Computed values

At the DFT (LDA) level, Sr2Cu3O4Cl2 [I4/mmm] shows a magnetic moment of 0.05 μB per atom.
At the PW91 level, rutile CoF2 shows a magnetic moment of 0.00 μB per atom.
According to PW91, Ni2Pt7Co3Fe2 [P4mm, tetragonal] has a magnetic moment of 1.06 μB per atom.
According to DFT-PBEsol, Sr2TiRuO6 [I4/m] (+1.5% uniaxial strain along [001]) has a magnetic moment of 0.20 μB per atom.